Simulation summary

formula & space group & case & functional & remark & E_form [eV] \\
\hline
MgHgSe2 & Pmn21 & neutral Se vacancy (next to 3 Hg and 1 Mg), 32-atom cell, from the pure elements & GGA-PBEsol & - & 1.87 \\
orthorhombic ordered Sn₀.₂₅Si₀.₂₅Ge₀.₅ & C222, No. 21 & V_Si (q = 0) defect (site 1 of 2), 24-atom cell, chemical potentials of the pure elements & SevenNet-l3i5 (machine-learned potential) & - & 1.18 \\
tetragonal Co1 Mo1 Pt14 & P4/mmm, No. 123 & Co_Pt (q = 0) defect (site 1 of 5), 32-atom cell, chemical potentials of the pure elements & r²SCAN & - & -0.61 \\
monoclinic Ag1 Cu6 Ni1 & Pm, No. 6 & Bᵢ (q = 0) defect, 32-atom cell, chemical potentials of the pure elements & r2SCAN+rVV10 & doubtful: it includes the strain energy of another functional's geometry & 0.75 \\
K4AgAuP2 & C2/m & neutral K vacancy, 32-atom cell, from the pure elements & r²SCAN & - & 1.50 \\
trigonal Ag1 Pt2 Te3 & P3̄m1, No. 164 & Te_Pt (q = 0) defect (next to 2 Ag and 4 Te), 36-atom cell, chemical potentials of the pure elements & HSE06 & doubtful: it includes the strain energy of another functional's geometry & 1.72 \\
Mn5BGe3 & P63/mcm & neutral B-on-Mn antisite (8-fold site), 36-atom cell, from the pure elements & PET-OMat-S (machine-learned potential) & - & 2.21 \\
orthorhombic Ba3 O9 Ti2 Zr1 & Amm2, No. 38 & Zrᵢ (q = 0) defect, 30-atom cell, chemical potentials of the pure elements & MS-B86bl & doubtful: it includes the strain energy of another functional's geometry & 6.44 \\
tetragonal Si1 Te4 Tl2 Zn1 & I4̄2m, No. 121 & V_Zn (q = 0) defect, 32-atom cell, chemical potentials of the pure elements & HSE06 & doubtful: it includes the strain energy of another functional's geometry & 3.06 \\
rhombohedral B2 Lu1 O6 Sc1 & R3̄, No. 148 & V_Lu (q = 0) defect, 40-atom cell, chemical potentials of the pure elements & r2SCAN+D3(BJ) & doubtful: it includes the strain energy of another functional's geometry & 15.79 \\
rhombohedral Hf1 S6 V1 Zr1 & R3, No. 146 & v_Hf (q = 0) defect, 36-atom cell, chemical potentials of the pure elements & r2SCAN+D3(BJ) & - & 7.30 \\
tetragonal Ac1 N4 V1 Zn2 & I4̄2m, No. 121 & Zn_N (q = 0) defect, 32-atom cell, chemical potentials of the pure elements & r2SCAN+rVV10 & - & 4.53 \\
rhombohedral Cu6 Pt1 & R3̄m, No. 166 & Pt_Cu (q = 0) defect (site 2 of 3), Cu-rich limit, 28-atom supercell & r²SCAN & - & 0.39 \\
Se10 Sn1 Zr4 & - & V_Se (q = 0) defect (site 1 of 5) in a sheet, 30-atom cell, chemical potentials of the pure elements & PET-OMAD-S (machine-learned potential) & - & 2.42 \\
tetragonal Cr1 Ni2 & I4/mmm, No. 139 & Ni_Cr (q = 0) defect, Ni-rich limit, 27-atom supercell & r²SCAN & - & 0.39 \\
rhombohedral Bi2 Ca1 O6 Zr1 & R3, No. 146 & V_Bi (q = 0) defect (site 1 of 2), 30-atom cell, chemical potentials of the pure elements & r²SCAN & - & 5.01 \\
tetragonal Ag1 Ni1 Pd6 & P4/mmm, No. 123 & V_Pd (q = 0) defect (next to 4 Ag and 8 Pd), 32-atom cell, chemical potentials of the pure elements & SevenNet-0 (machine-learned potential) & - & 0.78 \\
orthorhombic Hf1 In6 Ti5 & Immm, No. 71 & V_In (q = 0) defect (next to 1 Hf, 4 In and 7 Ti), 36-atom cell, chemical potentials of the pure elements & BEEF-vdW & doubtful: it includes the strain energy of another functional's geometry & 1.92 \\
tetragonal Au1 Ga3 Sc4 & P4/mmm, No. 123 & Au_Ga (q = 0) defect (site 2 of 2), 32-atom cell, chemical potentials of the pure elements & PET-OMAD-S (machine-learned potential) & - & -0.36 \\
monoclinic ordered GeS₀.₃₇₅Te₀.₆₂₅ & Cm, No. 8 & S_Ge (q = 0) defect (site 3 of 5), 32-atom cell, chemical potentials of the pure elements & HSE06 & doubtful: it includes the strain energy of another functional's geometry & 1.45 \\
CaMg6Y & P-6m2 & neutral Y-on-Mg antisite (site 1 of 2), 48-atom cell, from the pure elements & LDA & doubtful: it includes the strain energy of another functional's geometry & 0.31 \\
cubic Pd1 V2 & Fd3̄m, No. 227 & v_V (q = 0) defect, Pd-rich limit, 24-atom supercell & MACE-MPA-0 (machine-learned potential) & - & 0.58 \\
tetragonal C1 Mg1 Ni1 Rh2 & P4/mmm, No. 123 & V_Mg (q = 0) defect, 30-atom cell, chemical potentials of the pure elements & optPBE-vdW & doubtful: it includes the strain energy of another functional's geometry & 3.11 \\
Ca4Cu & P-1 & neutral B interstitial, 30-atom cell, Cu-rich & r²SCAN & - & 0.77 \\